| Compound | Case | Theory | Remark | Defect level above the InAs VBM for a change of charge from 0 to +1 with atoms frozen in the initial-state geometry [eV] | Franck-Condon shift in the final state of the 0 → +1 charge transition [eV] | Offset ΔQ of the potential energy minima in the configuration coordinate diagram, +1/0 [amu^½ Å] |
|---|---|---|---|---|---|---|
| an In vacancy near the interface of HfO2 on In-terminated InAs(001) | 1.0 Å into the InAs from interface 2, the lower cation-terminated (001) face of InAs against HfO2, at a site bonded to 2 As + 2 O | HSE06 | one site in one model; one charge is only metastable; the defect moves or rebonds away from this site; this method missed its lab check; includes rebonding | 0.35 | 0.63 | 18.2 |